Calculated properties

| compound | system | functional | remark | stable charge state throughout the Ge band gap [e] |
|---|---|---|---|---|
| O dangling bond (backed by one Ge) with F in place of the O near the interface of GeO2 on Ge(001) | depth in a-GeO₂ = 5.0 Å, relative to interface 2 | r²SCAN | one site in one model; shallow levels aren't counted | 0.00 |
| triply Ge-backbonded Ge dangling-bond defect with additional Cl close to where Al₂O₃ meets the (001) face of germanium | 0.3 Å below the upper Al₂O₃/Ge(001) interface (interface 1), in the Ge | r²SCAN | one site in one model; shallow levels aren't counted; a lower structure may be missing; the passivant also bonds to other atoms | 0.00 |